Task: estimate the SevenNet-0 (machine-learned potential) result for GeZr2O6 (C222).
Answer: volume 23.1 Å³/atom